First-principles data

| crystal | system | method | remark | result |
|---|---|---|---|---|
| an adlayer of CHC on Mo/N-terminated β-Mo2N(001) | 1.08 nm² cell | RPBE//rev-vdW-DF2 | not checked against measurements | ΔEf per adsorbate at 0.9 nm^-2 vs. CH₄(g) and H₂(g), mean 2.85 eV; ΔEf per adsorbate at 1.9 nm^-2 vs. CH₄(g) and H₂(g), mean 2.90 eV; ΔEf per adsorbate at 3.7 nm^-2 vs. CH₄(g) and H₂(g), mean 2.92 eV; ΔEf per adsorbate at 5.6 nm^-2 vs. CH₄(g) and H₂(g), mean 3.00 eV; ΔEf per adsorbate at 6.5 nm^-2 vs. CH₄(g) and H₂(g), mean 3.28 eV; ΔEf per adsorbate at 7.4 nm^-2 vs. CH₄(g) and H₂(g), mean 3.49 eV |
| adsorbate layer of OH on CoSi₂(111) with Si termination | lateral cell area: 1.12 nm² | RPBE//rev-vdW-DF2 | not checked against measurements; the surface itself rearranges; may be far too high, as forms that rebuild the surface were set aside | ΔEf per adsorbate at 17.9 nm^-2 vs. H₂O(g) and H₂(g), mean -0.25 eV |
| an adlayer of SiH on Ni(111) | 0.85 nm² cell | rev-vdW-DF2 | not checked against measurements; lies above a mixture of thinner and denser layers in rev-vdW-DF2 | ΔEf per adsorbate at 10.6 nm^-2 vs. SiH₄(g) and H₂(g), mean -1.15 eV |
| an adlayer of N(CH3)2 on Al-terminated θ-CuAl2(001) | 1.46 nm² cell | optB88-vdW//rev-vdW-DF2 | not checked against measurements; the surface itself rearranges | mean formation energy per adsorbate at 4.8 per nm², referenced to CH₄(g), NH₃(g) and H₂(g) 0.91 eV; mean formation energy per adsorbate at 5.5 per nm², referenced to CH₄(g), NH₃(g) and H₂(g) 1.03 eV |
| atomic bromine adsorbed as a layer on Al/Sc-terminated Al₃Sc(111) | lateral cell area: 1.16 nm² | r2SCAN+rVV10//rev-vdW-DF2 | not checked against measurements; lies above a mixture of thinner and denser layers in rev-vdW-DF2 | E_form per adsorbate (mean, 8.6 nm⁻², Br₂(g) reference) -2.11 eV |
| Rh(211) surface with a 2,4-pentanedionate adlayer | 1.78 nm² cell, acac: acetylacetonate | optB88-vdW//rev-vdW-DF2 | not checked against measurements | mean formation energy per adsorbate at 3.9 per nm², referenced to CH₄(g), H₂O(g) and H₂(g) 4.36 eV |
| (CH₃)₃CN(ads) on tetragonal MoSi₂(112), Si termination | lateral cell area: 1.24 nm² | rev-vdW-DF2 | not checked against measurements; the surface itself rearranges; a forced packing, past saturation | mean formation energy per adsorbate at 4.8 per nm², referenced to CH₄(g), NH₃(g) and H₂(g) 3.16 eV |
| Si-terminated TaSi₂(101̄2) with an adlayer of Ta atoms | lateral cell area: 1.53 nm² | optB88-vdW//rev-vdW-DF2 | not checked against measurements; the surface itself rearranges; may be far too high, as forms that rebuild the surface were set aside | mean formation energy per adsorbate under Ta-rich conditions (μ_Ta of the bulk solid) at 17.0 nm⁻² 0.36 eV; mean formation energy per adsorbate under Ta-rich conditions (μ_Ta of the bulk solid) at 17.7 nm⁻² 0.37 eV |
| atomic B adlayer on Mo(110) | lateral cell area: 1.12 nm² | r2SCAN+rVV10//rev-vdW-DF2 | lies above a mixture of thinner and denser layers in rev-vdW-DF2 | ΔEf per adsorbate at 2.7 nm^-2 vs. BH₃(g) and H₂(g), mean -1.37 eV; ΔEf per adsorbate at 8.0 nm^-2 vs. BH₃(g) and H₂(g), mean -1.50 eV; ΔEf per adsorbate at 14.3 nm^-2 vs. BH₃(g) and H₂(g), mean -1.44 eV; ΔEf per adsorbate at 16.9 nm^-2 vs. BH₃(g) and H₂(g), mean -1.42 eV |
| an adlayer of atomic N on Si/Ti-terminated C54-TiSi2(131) (axes a < b < c) | 1.11 nm² cell | rev-vdW-DF2 | not checked against measurements; the surface itself rearranges | E_form per adsorbate (mean, 16.3 nm⁻², N₂(g) reference) -1.17 eV |
| adsorbate layer of N(CH₃)₂ on Al₃Ta(110) with Al termination | lateral cell area: 1.4 nm² | optB88-vdW//rev-vdW-DF2 | not checked against measurements; the surface itself rearranges; at best metastable in rev-vdW-DF2; a forced packing, past saturation; may be far too high, as forms that rebuild the surface were set aside | mean formation energy per adsorbate at 7.2 per nm², referenced to CH₄(g), NH₃(g) and H₂(g) 1.96 eV |
| adlayer of dmap on Ni-terminated δ-Ni2Si(100) (axes b < a < c) | 1.57 nm² cell, dmap: 1-dimethylamino-2-propoxide | RPBE//rev-vdW-DF2 | not checked against measurements | adlayer energy of formation normalised per adsorbate, 0.6 adsorbates per nm², reference gases CH₄, H₂O, NH₃ and H₂ 5.10 eV; adlayer energy of formation normalised per adsorbate, 1.3 adsorbates per nm², reference gases CH₄, H₂O, NH₃ and H₂ 5.23 eV; adlayer energy of formation normalised per adsorbate, 1.9 adsorbates per nm², reference gases CH₄, H₂O, NH₃ and H₂ 5.42 eV; adlayer energy of formation normalised per adsorbate, 2.5 adsorbates per nm², reference gases CH₄, H₂O, NH₃ and H₂ 5.83 eV; adlayer energy of formation normalised per adsorbate, 3.2 adsorbates per nm², reference gases CH₄, H₂O, NH₃ and H₂ 6.19 eV |
| adlayer of Cp on Si-terminated tetragonal WSi2(112) | lateral cell area: 1.24 nm² | optB88-vdW//rev-vdW-DF2 | not checked against measurements; the surface itself rearranges; a forced packing, past saturation | ΔEf per adsorbate at 5.6 nm^-2 vs. CH₄(g) and H₂(g), mean 5.71 eV; ΔEf per adsorbate at 6.4 nm^-2 vs. CH₄(g) and H₂(g), mean 6.24 eV |
| BH-covered Co(0001) | lateral cell area: 0.85 nm² | optB88-vdW//rev-vdW-DF2 | not checked against measurements; lies above a mixture of thinner and denser layers in rev-vdW-DF2 | ΔEf per adsorbate at 9.4 nm^-2 vs. BH₃(g) and H₂(g), mean -1.34 eV; ΔEf per adsorbate at 16.5 nm^-2 vs. BH₃(g) and H₂(g), mean -1.30 eV |
| atomic O adsorbed on Si-terminated IrSi(011) (axes b < a < c) | lateral cell area: 1.57 nm² | r2SCAN+rVV10//rev-vdW-DF2 | not checked against measurements; the surface itself rearranges | E_form per adsorbate (mean, 7.6 nm⁻², O₂(g) reference) -2.66 eV; E_form per adsorbate (mean, 10.2 nm⁻², O₂(g) reference) -2.61 eV |
| Al(CH₃)-covered Ru(0001) | lateral cell area: 1.02 nm² | rev-vdW-DF2 | not checked against measurements; lies above a mixture of thinner and denser layers in rev-vdW-DF2 | integral formation energy per adsorbate at 2.9 nm⁻², Al(s)/CH₄(g)/H₂(g) references -1.16 eV; integral formation energy per adsorbate at 3.9 nm⁻², Al(s)/CH₄(g)/H₂(g) references -1.23 eV |